Computed values

Hf [P63/mmc], Ir migration by the interstitial mechanism; RPBE on r2SCAN geometries (remark: the same calculation in r2SCAN missed its lab check; a lower path may be missing); height of the highest saddle point above the substitutional configuration of the diffusing atom 1.91 eV
Ta [Im-3m], diffusion of interstitial iron; r²SCAN (remark: this method missed its lab check); height of the highest saddle point above the substitutional configuration of the diffusing atom 2.84 eV